When Ti on In's site at the intrinsic stacking fault on (111) in InSb (F-43m) (charge +1) is calculated with r2SCAN (VASP), the QTAIM charge of Ti in the site adjacent to the fault plane is 1.3 e, the closest titanium–antimony contact at the position nearest the plane of the fault is 2.713 angstrom, the Ti off-site displacement (site nearest the fault plane) is 0.02 angstrom, the Q$_{Bader}$(Ti), far from the fault is 1.3 e, the minimum Ti–Sb distance far from the fault plane is 2.717 angstrom and the distance of the Ti atom from its ideal site in the bulk-like region far from the fault is 0.02 angstrom.
When a vacancy of Zr next to interstitial H in HfZrO4 (Pc) (polar orthorhombic phase, Hf and Zr in alternate (001) planes, charge -3, C1 symmetry, local vibrational mode: the 2nd highest of 2, a bend or wag of H across its bond to O) is calculated with r2SCAN, the harmonic frequency ω is 853 cm⁻¹ and the ω$_{harm}$ (¹⁶O→¹⁸O, one O at 0.97 Å from defect H) is 848 cm⁻¹.
We ran transition-state theory on optB88-vdW//r2SCAN+rVV10 on tetrakis(dimethylamido)hafnium adsorbed on a full inhibitor layer of diethyl sulfide (bound by Et2S → C2H5S* + C2H5*; 2.5 per nm²) on bare ruthenium(0001) (surface cell area 1.57 nm², p = 10 Pa) (remark: not checked against measurements; with estimated vibrations) and found that its log10 of the equilibrium site occupancy (fraction of sites) by the intact molecule at 250 °C, neglecting reactions is -5.9.
When wurtzite ZnO with 25% Be on the cation sublattice ((0001) film, equibiaxial strain +1%, one SQS realization (Zn$_{36}$Be$_{12}$O$_{48}$), single polarization domain) is calculated with r2SCAN+rVV10 (remark: not checked against measurements), the piezoelectric constant e$_{33}$ is 1.33 C m⁻², the piezoelectric constant e$_{31}$ is -0.51 C m⁻², the piezoelectric constant e$_{15}$ is -0.39 C m⁻² and the effective piezoelectric stress coefficient e$_{31}$,f of a clamped film is -1.15 C m⁻².
We ran harmonic transition-state theory on RPBE//rev-vdW-DF2 on the elementary step Ta(CH$_{3}$)$_{2}$(NH)Cl$_{2}$(ad) → Ta(CH$_{3}$)(NH)Cl$_{2}$(ad) + CH$_{3}$(ad) on ε-TaN(10-11) terminated by N atoms (remark: a reactant or product has no intact minimum) and found that its lg(k$_{rev}$/s⁻¹) at 300 °C, site-normalised, unit coverages is -7.3.
We ran DD-PBE0 on HSE06 geometries on Au on Si's site next to interstitial H in diamond cubic Si (Fd-3m) (charge -1, spin 1/2, about C1 symmetry, nucleus: H with 1 Au at 1.62 Å, part of the defect, 2.62 Å from the atom with the most spin) and found that its ¹H isotropic hyperfine coupling constant is -8.38 MHz, its ¹H anisotropic hyperfine constant b (A∥ = a + 2b) is -1.59 MHz and its site spin magnetisation (Voronoi-cell integration) is 0.020 electrons.
When the gas-phase ion-pair formation e⁻ + SiMe(NH2)3 → Si(NH2)3⁺ + CH3⁻ + e⁻ is calculated with ωB97M-V//ωB97X-D3(BJ) (remark: not checked against measurements), the thermodynamic energy threshold E$_{thr}$ at 0 K is 9.26 eV.
We ran r2SCAN+rVV10//rev-vdW-DF2 on WAl$_{5}$(10-11) surface (P6$_{3}$22) (outer planes as cut: Al/Al/Al/W at depths of 0.0/0.3/0.7/1.0 Å) (remark: not checked against measurements; the surface reconstructs far from this termination) and found that its surface energy (at mid-range chemical potentials) is 2.02 J/m2.